Calculated properties

Au₂CuSn (#160) by r2SCAN meta-GGA => cell length a 4.345 Å, c-axis length 13.88 Å, calculated density 12.64 g/cm³, mean NN distance 2.638 Å
α-ThSi2-type LaSi2 (I41/amd) by GAM (remark: doubtful: it relaxed to a cell whose proportions differ from the given one's by over 8%; without LO-TO splitting) => highest-frequency Γ mode without LO–TO splitting 448 cm^-1
Ba₂SbNbO₆ (#12) by AM05 (remark: doubtful) => hole eff. mass (directional harmonic avg.) 0.301 m_0
MnNi₅ (#123) by r2SCAN meta-GGA (remark: not the ground state) => cell volume per atom 11 Å³/atom